Calculated properties

- amorphous SiO2 with an orthorhombic Hf0.5Zr0.5O2(100) overlayer, O atom (bonded to 1 Si at 1.59 Å and 1 Hf at 2.03 Å with an angle of 119°; 2.6 Å from the defect's centre; 1.1 Å into the amorphous SiO2 from the interface) at an O vacancy with added N (charge +1; 0.6 Å into the orthorhombic Hf0.5Zr0.5O2 from the interface) in a stack: PBEsol ΔSCF on HSE06 geometries (remark: atoms' shifts narrowly missed their lab check; one small model of the interface; the alloy is an ordered stand-in; includes a wider rearrangement of the stack) O 1s CLS vs. the same atom with the defect absent 0.24 eV, O 1s binding-energy shift excluding final-state screening, vs. the same atom with no defect 0.26 eV, final-state contribution to the O 1s core-level shift relative to the same atom without the defect -0.02 eV
- hafnium oxide (HfO2) in Pca21, aluminum–fluorine defect pair (Al_{Hf}–F_{O}), charge +1, spin 1/2, on the O site with 3 Hf at a mean 2.10 Å, about C1 symmetry, nucleus: Hf with 7 O at 2.01 to 2.55 Å, 2.55 Å from the atom with the most spin: HSE06 (remark: a lower, rearranged state exists; the electron may be partly the host's own; the isotropic part lacks core polarization) isotropic hyperfine coupling constant of ¹⁷⁷Hf -5.37 MHz, ¹⁷⁷Hf dipolar HFC A_dip (A∥ = A_iso + 2A_dip) 0.85 MHz